First-principles data

compound, space group, case, theory, remark, result
Ni6SbTe2(100) slab, I4mm, 3.8 Å thick, HSE06, doubtful: it includes the strain energy of another functional's geometry, surface energy σ 1.16 J m⁻²
Nb2CN, P3m1, -, HISS, -, N(E) within ~0.4 eV of EF 0.315 states/eV per atom
ZrNi4Cu, F-43m, "platinum substituting for nickel, 1 of 16 replaced", r2SCAN, -, a 6.715 Å; average distance from the impurity site to the 6 nearest atoms 2.452 Å; relative change in volume per atom 2.285 %
PtCo3Al4, P4/mmm, -, r2SCAN, -, N(E) within ~0.4 eV of EF 0.363 states/eV per atom
Zr3C2O(010) slab, C2/m, 4.9 Å thick, HSE06, -, work function 2.77 eV
FePt6Pd, P4/mmm, "neutral missing palladium atom, 32-atom simulation cell", r2SCAN, doubtful, net magnetic moment of the simulation cell (spin only) 19.85 μ_B
TiMoSi2C4, P3m1, "neutral Si vacancy (site 2 of 2), 32-atom cell, from the pure elements", HSE06, doubtful: it includes the strain energy of another functional's geometry, formation enthalpy 4.10 eV
BiGaO3, Cm, "neutral gallium-on-bismuth antisite defect, 30-atom supercell, referenced to the pure elements", PET-OMat-S (machine-learned potential), -, formation enthalpy 0.13 eV
indium niobate, P2/c, "silver substituting for indium, 1 of 4 replaced", r2SCAN, -, net magnetic moment of the simulation cell (spin only) 2 μ_B; maximum local spin moment 0.785 μ_B
Ca2N2S(010) slab, C2/c, 5.8 Å thick, r2SCAN, -, surface energy σ 0.70 J m⁻²
Sc3AuIn2, P4/mmm, -, r2SCAN+SOC, doubtful: it includes the strain energy of another functional's geometry, formation energy per atom -0.67 eV per atom
Rb2Cu2TiS4, P42/mcm, "Sb substituting for Ti, 1 in 4", PBEsol, -, substitutional energy 5.51 eV